DFT results

DFT-PBEsol predicts that WCrN (space group P4/nmm) (+2% uniaxial strain along [110]) has a near-Fermi-level density of states (DOS, window half-width ≈ 0.2 eV) of 0.511 states/eV per atom, a strain energy Es of 7.533 meV/atom and a uniaxial normal stress (compression negative) of 11.73 GPa. PET-OMat-S (machine-learned potential) gives InGaP2 (space group Pmmn) an atomic volume of 19.2 Å^3/atom. DFT-PBEsol predicts that SiIn (space group Fm-3m) has a near-Fermi-level density of states (DOS, window half-width ≈ 0.2 eV) of 0.473 states/eV per atom, an average vF of 12.52 10⁵ m/s and an E − E(I4̄m2) of 15.28 meV/atom. DFT-PBE gives SrCaGa2H2F8 (space group I4/mmm) (+2% biaxial strain in the (100) plane, other dimensions held) a theoretical direct band gap of 4.386 eV. PBE+U gives Na₂MnV₃O₈ (space group R3c) an a of 6.039 Å and a cell length c of 32.01 Å. PET-OMat-S (machine-learned potential) gives Pb₃ZnS₄ (space group R3̄m) (under 4 GPa pressure) an atomic volume of 22.7 Å^3/atom. DFT-r2SCAN predicts that WMoN (space group I-4m2) has an atomic volume of 12.1 Å^3/atom. DFT-PBE gives tantalum disilicide (space group I4/mmm) a near-Fermi-level density of states (DOS, window half-width ≈ 0.2 eV) of 0.284 states/eV per atom and an average vF of 7.443 10⁵ m/s. PBE+U gives LiAgFeO2 (space group C2/c) a total magnetic moment per atom of 0.00 μB/atom. DFT-PBE predicts that Al₃PAs₂ (space group Imm2) (under 3 GPa pressure) has a maximum first-shell bond length around phosphorus of 2.379 Å and a ΔV/V0 of -3.754 %. DFT-PBEsol predicts that chromium(III) nitride (space group I4/mmm) has an a of 2.884 Å, a cell length c of 4.059 Å, a D_calc of 6.492 g/cm³ and a mean nearest-neighbour distance of 2.030 Å. In the lab, CrN (cubic, Fm-3m) shows a density of 6.14 g/cm³ (theoretical density). r²SCAN+rVV10 predicts that La2TiNiO6 (space group Fm-3m) has a theoretical energy gap of 2.00 eV.